Simulation summary

Crystal & Symmetry & Case & Theory & Remark & Work function [eV] \\
\hline
Mn₂Fe₂Co₃ & Imm2 & (100)-oriented surface, thickness t = 3.6 Å & r²SCAN & doubtful & 4.01 \\
SrNi₄P₂ & Cmmm & (110)-oriented surface, thickness t = 14.9 Å & WC & - & 4.20 \\
FeNi₂ & - & (001)-oriented slab, approx. thickness 9 Å, Mn instead of the outermost Fe & PBEsol & - & 4.66 \\
LaFI₂ & - & substitutional barium on the lanthanum site in a sheet, site fraction 1/9 & optB88-vdW & - & 6.53 \\
Ti₅Si & Cmmm & (100)-oriented surface, thickness t = 9.8 Å & HISS & - & 3.83 \\
LaPtPdGa₂ & P4/nmm & (100)-oriented surface, thickness t = 8.6 Å & r²SCAN & - & 3.94 \\
La3Pd2CuIn3 & P-62m & (10-10) surface, 6.6 Å film & HSE06 & - & 2.58 \\
Ti₅Pd₃ & P4/mmm & (110)-oriented surface, thickness t = 4.1 Å & vdW-DF2 & - & 3.57 \\
NbW5Mo4 & P4/mmm & (110) surface, 8.9 Å film & PBEsol & - & 4.75 \\
Ni₃Si₄ & R3̄m & (112̄0)-oriented surface, thickness t = 9.0 Å & PBEsol & - & 4.96 \\
RuB & - & (112̄0)-oriented slab, ~7 Å thick & MS1 & - & 4.16 \\
CuAl₂Se₄ & I4̄2m & (101)-oriented surface, thickness t = 9.5 Å & r²SCAN & - & 5.99 \\